Simulation summary

GGA-PBEsol gives Ba2Au6Tl3In3 [Pm] a volume of 24 Å³ per atom.

r²SCAN predicts that MnV3Cr3Ru [Pmmm] (remark: doubtful: a missing or small moment may come from starting with too little spin, or none) has a volume of 12 Å³ per atom.